Computed values

1. copper gallium oxide (CuGaO2) in P3m1: PBE formation energy from the elements -1.01 eV/atom
2. PdPtNi2Si4 in Pm: r²SCAN formation energy from the elements -0.51 eV/atom